First-principles data

DFT (LDA) run on SnPt3O8 in C2/m, monoclinic finished: effective mass of electrons = 1.47 m_0
DFT-r2SCAN run on CoCuIn3 in P3m1, trigonal, under biaxial strain of +2% in the (11-20) plane finished: density of states within about 0.2 eV of the Fermi energy = 0.360 states/eV per atom, orientationally averaged unscreened plasma frequency = 4.204 eV, direction-averaged ρλ = 17.59 10⁻¹⁶ Ω m², strain energy E_s = 7.623 meV/atom, ⟨σ_∥⟩ (tension positive) = 3.244 GPa